First-principles data

We ran RPBE on rescaled r²SCAN geometries on titanium mononitride (Fm-3m, No. 225) (remark: not checked against measurements) and found that its ballistic conductance per cross-sectional area of the bulk crystal for [110] transport at 300 K is 1.23 ×10¹⁵ S/m².

When AlN (P63mc) (wurtzite structure, under a constant hydrostatic tension of 2 GPa, in tension along [2-1-10], other stresses relaxed, stress and strain counted from the hydrostatic state) is calculated with r2SCAN, the true tensile stress at 1% strain is 3.39 GPa, the true tensile stress at 2.5% strain is 8.17 GPa, the true tensile stress at 5% strain is 15.4 GPa, the true tensile stress at 7.5% strain is 21.7 GPa, the true tensile stress at 10% strain is 27.2 GPa and the true tensile stress at 12.5% strain is 31.8 GPa.

When an O atom (bonded to 1 In and 3 Zn at 1.88 to 2.21 Å) in amorphous In-Zn-O with In:Zn = 1:3 (quenched sample no. 3, free of defects) is calculated with LAK on r²SCAN geometries (remark: such values missed their lab check; a learned potential made the glass), the ¹⁷O quadrupole coupling C_Q (eQV_zz/h) is -2.74 MHz.

We ran HSE06 on r²SCAN+rVV10 geometries on Zn/Nb co-substituted wurtzite GaN with cation-site fractions of 16.7% Zn and 8.33% Nb (stress-free, one Ga<sub>36</sub>Zn<sub>8</sub>Nb<sub>4</sub>N<sub>48</sub> SQS, most favourable unconstrained ferroelectric reversal path identified in a cell of 48 f.u.) (remark: not checked against measurements) and found that its polarization switching barrier is 102.2 meV per formula unit.

When a Pca2_1 Hf<sub>0.5</sub>Zr<sub>0.5</sub>O<sub>2</sub> (111) slab in vacuum (8 cation layers) (polar axis: c, ordering: alternate Hf and Zr planes, adsorbates: none) is calculated with r²SCAN+rVV10 (remark: the same calculation in HSE06 missed its lab check; the k-mesh can miss a band edge), the ionisation energy from the bulk band edge (polarisation's positive face) is 5.75 eV and the ionization energy (IE) from the bulk VBM at the face with negative polarization charge is 8.86 eV.

We ran HSE06 ΔSCF on r²SCAN+rVV10 geometries on an N atom (in C7H14HfN3; bonded to H, N and Hf; accepting an H bond from N) of the adsorbed product of the step N-Hf(C5H5)(NMe2)2* + N2H4 → N-Hf(C5H5)(NMe2)(NHNH2)* + HNMe2 (earlier: HfCp(NMe2)3 binds at N-H and loses NMe2 as HNMe2) on NH<sub>2</sub>/NH-terminated β-Si<sub>3</sub>N<sub>4</sub>(0001) with 6.0 NH<sub>2</sub> nm⁻² and 6.0 NH nm⁻² (θ = 0.67 nm⁻²) (remark: not checked against measurements; the product may have lower forms) and found that its N 1s core-level shift with respect to N bound to 2 H and another N in gaseous N<sub>2</sub>H<sub>4</sub> is -3.15 eV.

When the gas-phase dissociative electron attachment e⁻ + Sb(vinyl)Cl2 → Sb(vinyl)Cl + Cl⁻ is calculated with ωB97M-V//ωB97X-D3(BJ) (remark: not checked against measurements), the reaction threshold energy from thermochemistry at 0 K is -0.24 eV.

We ran r²SCAN+rVV10 + harmonic transition-state theory on rescaled rev-vdW-DF2 geometries and vibrations on outward diffusion of N at the Cu(100) surface (1.7 N atoms/nm², from its most stable site 2.15 to 4.3 Å deep to that up to 2.15 Å deep) and found that its rate constant at 200 °C expressed as log₁₀(k/s⁻¹) is 2.5, its rate constant at 300 °C expressed as log₁₀(k/s⁻¹) is 4.4 and its rate constant at 400 °C expressed as log₁₀(k/s⁻¹) is 5.7.

We ran HSE06 on the V<sub>O</sub>–B<sub>Si</sub> pair in α-quartz silicon dioxide (charge 0, spin 1/2, about C1 symmetry, nucleus: B with 3 O at 1.36 to 1.37 Å, part of the defect, 3.6 Å from the atom with the most spin) (remark: in a test radical the isotropic part was over 25% off the all-electron value) and found that its smallest-magnitude ¹¹B A-tensor principal component is 1.02 MHz, its ¹¹B principal hyperfine component A<sub>2</sub> (intermediate in magnitude) is -1.53 MHz, its boron-11 HFC principal value (largest in magnitude) is -1.60 MHz and its core-polarization contribution to the ¹¹B isotropic hyperfine coupling constant is 0.16 MHz.

When an intermediate in the gas-phase oxidative addition of H2 to RuCl2(CO)2 to give RuH2Cl2(CO)2 (singlet, both breaking and forming bonds present) is calculated with ωB97X-D3(BJ), the molar entropy at 298 K and 1 bar referenced to the isolated reactants is -112.0 J/(mol K) and the Hirshfeld partial charge summed over the first reactant's atoms is -0.11 e.

We ran optB88-vdW//rev-vdW-DF2 on the CH<sub>2</sub>CH + O → CH<sub>2</sub>C + OH reaction with all species adsorbed on W(110) (remark: the same calculation in rev-vdW-DF2 missed its lab check) and found that its transition-state energy relative to the separately adsorbed reactants is 1.69 eV.

When a Fe<sub>In</sub> center in ZB indium(III) arsenide (using elemental reference phases for the atomic chemical potentials) is calculated with r²SCAN+rVV10 with HSE06 band edges (remark: not checked against measurements), the formation energy with the Fermi level at midgap is 1.52 eV and the defect charge state q (E<sub>F</sub> at midgap) is 0.00 e.

We ran PBEsol ΔSCF on r²SCAN+rVV10 geometries on a surface Ga atom (bonded to 3 As, and to O of the adsorbate; 0.5 Å below the adsorbate-free surface's top heavy atom) beside intact adsorbed acetic acid on clean GaAs(110) surface (θ = 0.74 nm⁻²) (remark: its lab check passed, but had no case like this; its calibration, in a metal, may not carry over) and found that its Ga 2p3/2 XPS binding energy referred to the vacuum level of the surface before adsorption and calibrated to a single measured peak is 1121.83 eV.

When gaseous CuFCl (name: chlorofluorocopper) is calculated with ωB97X-D3(BJ), the zero-point energy correction is 0.082 eV.

When the reaction SiCl3* → SiCl2* + Cl* on Si-terminated tetragonal WSi2(112) is calculated with rev-vdW-DF2 (remark: this method missed its lab check), the reaction barrier measured from the adsorbed reactant is 0.23 eV.

We ran r²SCAN with HSE06 band edges on an Ag<sub>i</sub> center in cubic diamond (carbon) (using elemental reference phases for the atomic chemical potentials) (remark: a lower state may be missing; not converged with the cell's size; not checked against measurements) and found that its formation energy with the Fermi level at midgap is 25.11 eV and its defect charge state q (E<sub>F</sub> at midgap) is 0.00 e.

When a P<sub>O</sub> center in zincite (zinc(II) oxide) (lowest formation energy configuration for each q) is calculated with HSE06 (remark: not checked against measurements), the (0/−) level relative to the valence band maximum is 1.81 eV, the pressure derivative of the (0/-1) level position above the valence-band maximum is 0 meV/GPa and the pressure coefficient of the depth of the (0/-1) charge transition level below the conduction band edge is 16 meV/GPa. Experiment gives ZnO (P63mc) a defect level above the valence band of 130 meV (for P, acceptor, O site).

We ran ωB97X-D3(BJ) on MoO<sub>2</sub>Cl<sub>2</sub> + AlH(CH<sub>3</sub>)<sub>2</sub> → MoH(O)<sub>2</sub>Cl + Al(CH<sub>3</sub>)<sub>2</sub>Cl (gas-phase ligand exchange) and found that its reaction entropy ΔS<sub>r</sub> (298 K, 1 bar) is 8.6 J/(mol K) and its ΣZPE(products) − ΣZPE(reactants) is 2.8 kJ/mol.

We ran r2SCAN on Cl on O's site in amorphous In-Ga-Zn oxide (In:Ga:Zn = 5:1:3) (at an O site originally bonded to Ga at 1.88 Å, In at 2.16 Å, In at 2.18 Å, In at 2.23 Å) (remark: a learned potential made the glass; not checked against measurements; one site in one model) and found that its incorporation energy of ½Cl<sub>2</sub> into the O vacancy (initial charge 0, final charge +1, Fermi energy at the CBM, negative if exothermic) is -1.19 eV and its incorporation energy of ½Cl<sub>2</sub> into the O vacancy (initial charge +2, final charge +1, Fermi energy at the CBM, negative if exothermic) is 0.00 eV.

When the gas-phase reaction AlH(CH3)2 → AlH(CH2) + CH4 is calculated with optB88-vdW//PBE0-D3(BJ) (remark: not checked against measurements), the molar enthalpy of reaction at 298 K is 243.7 kJ/mol.

When Cu<sub>3</sub>Mg<sub>2</sub>Si (P6<sub>3</sub>/mmc, No. 194) (monocrystalline with (10-11) top facet, current flow in the plane of that facet and normal to [-12-10], zero surface specularity) is calculated with r²SCAN + a Boltzmann size-effect model (remark: not checked against measurements; its bulk resistivity comes from a calculation that missed its lab check), the 295 K resistivity of a square nanowire, 5 nm × 5 nm cross-section is 24.3 uOhm cm, the 295 K resistivity of a square nanowire, 10 nm × 10 nm cross-section is 15.5 uOhm cm and the 295 K resistivity of a square nanowire, 20 nm × 20 nm cross-section is 10.7 uOhm cm.

We ran PBE0-D3(BJ)//ωB97X-D3(BJ) on the gas-phase addition WOF4 + HCl → W(OH)ClF4 (remark: not checked against measurements) and found that its activation enthalpy at 298 K relative to the separated reactants on the singlet surface is 69.7 kJ/mol.

When an In atom (bonded to 5 O; to 4 O without the defect; 3.06 Å from the defect) at interstitial H (charge +1; as a hydroxyl; nearest metals In at 2.6 Å, Ga at 2.6 Å, In at 2.8 Å, In at 3.1 Å and In at 3.1 Å) in a-In–Ga–Zn–O with cation ratio In:Ga:Zn = 3:2:1 is calculated with r2SCAN (remark: not checked against measurements; a learned potential made the glass; includes a lasting rearrangement of the glass; without the cell's charged background, about 0.2 eV higher per unit of positive charge; with the core hole its sign may differ), the In 1s binding energy shift without final-state effects, relative to the In average in the defect-free film is 0.18 eV and the In 1s BE shift (initial state only, same atom, defective minus pristine) is 0.04 eV.

When intact adsorbed ClF3 on O-precovered Ru(0001) (0.25 ML, hcp sites, 2×2) (θ = 0.99 nm⁻²) is calculated with r²SCAN on r²SCAN+rVV10 geometries (remark: partly dissociated, with a bond stretched by over 18%; at best metastable, as a reacted form is lower), the work function of the adsorbate-covered surface is 5.66 eV.